Formula; Case; Theory; Remark; Et − Ev (0/-1), a-InGaZnO₄ [eV]
H interstitial near the amorphous SiO₂/amorphous InGaZnO₄ interface; amorphous InGaZnO₄ layer, 1.0 Å away from interface 1, bonded to 1 oxygen when the charge is +1 and to 2 gallium when it is -1; DFT-r2SCAN; "one site in one model; a metastable level in HSE06; the glass itself may hold the carrier; the same calculation in HSE06 missed its lab check"; 0.84